Computed values

Crystal, System, Theory, Remark, Shortest Mo–Mo bond length [Å], Longest Mo–Mo bond [Å], Closest Mo–C contact distance to the adsorbate [Å], d_max(Mo–C) to the adsorbate [Å]
bare Mo(110), "surface Mo atom (bonded to 10 Mo, and to 3 C of the adsorbate; 0.1 Å above the adsorbate-free surface's top heavy atom) beside intact adsorbed thiophene, coverage 0.89 per nm²", r²SCAN+rVV10, "at best metastable, as a reacted form is lower", 2.73, 3.21, 2.15, 2.46